Crystal & Space group & System & experiment & Theory & Remark & Result \\
\hline
TiNb$_4$C$_4$ & I4/m, #87 & [110] axis strained by +2%, remaining dimensions unchanged & - & r2SCAN & - & mean distance to the nearest neighbour 2.101 Å; shortest distance from C to its first shell of neighbours 2.081 Å; longest distance from C to its first shell of neighbours 2.372 Å \\
Hg$_2$Zn$_2$STe$_3$ & Pmmm, #47 & - & - & PBEsol & - & calculated band gap 0.00 eV \\
Al$_7$N$_5$As$_2$ & R3m, #160 & - & - & PBEsol & - & density of states within about 0.4 eV of the Fermi level 0.179 states/eV per atom \\
CdHg$_4$S$_5$ & I$\bar{4}$, #82 & - & - & PBEsol & - & volume 25.4 Å³ per atom \\
Sc$_2$CoGa & P4/mmm, #123 & - & - & PBEsol+DMFT & - & largest lasting moment of a d shell in the paramagnet 0.536 μB; largest instantaneous moment of a d shell 1.526 μB; mass enhancement of the quasiparticles 1.744 \\
PbMgSeTe & P4mm & - & - & PBEsol & without LO-TO splitting & highest zone-center phonon frequency 199 cm⁻¹ \\
BaCaMnO4 & I4mm & - & - & r2SCAN & doubtful & mean electron effective mass 0.41 electron masses \\
TiPtPb & F$\bar{4}$3m, #216 & - & - & AM05 & - & formation energy -0.41 eV per atom \\
tetragonal perovskite SrHfO$_3$ & - & - & - & MS0 & - & volume 13.6 Å³ per atom \\
NaGeBiTe$_3$ & P3m1, #156 & -1% axial strain in the [0001] direction & - & DD-r²SCANH & - & calculated band gap 1.30 eV \\
Y$_3$Hg$_4$Al$_2$ & C2/m, #12 & using the Y$_3$Zn$_4$Al$_2$ cell parameters & - & HSE06 & - & density of states within about 0.2 eV of the Fermi level 0.394 states/eV per atom \\
BeCN2 & I-42d & - & - & PET-OMat-S (machine-learned potential) & - & volume 9.6 Å³ per atom \\
RuCu3Al6 & P3m1 & - & - & r2SCAN & - & density 5.078 g/cm³; mean distance to the nearest neighbour 2.474 Å; lattice constant a 4.123 Å; lattice constant c 10.08 Å; mean distance from the Ru site to its 11 nearest neighbours 2.601 Å \\
L10 NiFe & P4/mmm, #123 & shear strain of +1.12% between the [001] and [100] directions & unstrained Fe0.5Ni0.5 (alloy, Fm-3m): ordered moment 2.6 μB (for Fe, neutron diffraction and magnetometry) & LDA & - & density of states within about 0.2 eV of the Fermi level 0.692 states/eV per atom; mean Fermi velocity 4.222 10⁵ m/s; spin polarisation near the Fermi level -11.90 %; largest spin moment on one atom 2.418 μB; energy relative to the unstrained cell 0.636 meV/atom; shear stress 1.815 GPa \\
spinel ZnGa2O4 & Fd-3m & - & - & vdW-DF3-opt1 & - & volume 10.4 Å³ per atom \\
KMg4Sb3 & R-3m & - & - & MACE-MPA-0 (machine-learned potential) & - & volume 31.0 Å³ per atom \\
CrCoPt6 & P4mm & - & - & HSE06 & - & density of states within about 0.4 eV of the Fermi level 0.595 states/eV per atom; largest spin moment on one atom 3.462 μB \\
EuMg$_5$ & F$\bar{4}$3m, #216 & - & - & HSE12s & - & calculated band gap 0.00 eV \\
CuGaC$_4$N$_4$ & P$\bar{4}$3m, #215 & - & - & HSE06 & - & mean electron effective mass 2.24 electron masses \\
Ag$_2$InAsSe$_4$ & I$\bar{4}$, #82 & - & - & HSE06 & - & density 5.303 g/cm³; mean distance to the nearest neighbour 2.616 Å; lattice constant a 6.161 Å; lattice constant c 11.90 Å; mean distance from the Se site to its 4 nearest neighbours 2.638 Å \\
FeAl5 & P-62m & - & - & SevenNet-0 (machine-learned potential) & without LO-TO splitting & highest zone-center phonon frequency 366 cm⁻¹ \\
AuAg$_4$Zn$_4$ & I4/mmm, #139 & - & - & r2SCAN & - & elastic constant C33 107.0 GPa; elastic constant C44 54.23 GPa; Poisson's ratio (Hill average) 0.413; longitudinal speed of sound in a polycrystal 3.609 km/s; transverse speed of sound in a polycrystal 1.388 km/s; elastic Debye temperature 186.7 K \\
PtPd$_3$P & C2/m, #12 & +2% biaxial strain parallel to (001) & - & r2SCAN & - & volume 15.5 Å³ per atom \\
FeO$_2$I & C2/m, #12 & - & - & PBEsol+DMFT & - & largest lasting moment of a d shell in the paramagnet 4.790 μB; largest instantaneous moment of a d shell 4.810 μB \\
FrMnBi & P4/nmm, #129 & - & - & HSE06 & - & calculated smallest direct gap 0.931 eV; largest spin moment on one atom 4.370 μB \\
Cu$_3$AgTiTe$_4$ & I222, #23 & -1.6% biaxial strain parallel to (001) & - & PBEsol & - & hole mass (harmonic mean over directions) 0.842 m_e; energy relative to the unstrained cell 3.166 meV/atom; mean in-plane stress, positive in tension -1.280 GPa \\
Cr$_6$N & P$\bar{3}$1m, #162 & - & - & TM & - & density of states within about 0.2 eV of the Fermi level 1.135 states/eV per atom \\
C$_3$I$_3$N$_3$ & R$\bar{3}$c, #167 & - & - & HSE06+D3(BJ) & doubtful & hole mass (harmonic mean over directions) 2.862 m_e \\
Ce$_2$Pt$_4$ZnAl$_3$ & P$\bar{4}$m2, #115 & using the Ce$_2$Pt$_4$ZnSn$_3$ cell parameters & - & LDA & - & net magnetic moment 0.20 μB per atom \\
GdSbO$_4$ & I4$_1$/a, #88 & - & - & PBEsol & - & lowest optical phonon at the zone centre (negative if imaginary) 78.27 cm⁻¹ \\
Sc2MoO6 & I-42m & - & - & LAK & - & calculated smallest direct gap 3.942 eV \\
Sc$_2$MnAlO$_6$ & R3, #146 & - & - & mBEEF & doubtful: it includes the strain energy of another functional's geometry & formation energy -3.18 eV per atom \\